According to r²SCAN, Zr2As [I4/mmm, No. 139] has a cell volume per atom of 19.7 Å^3/atom.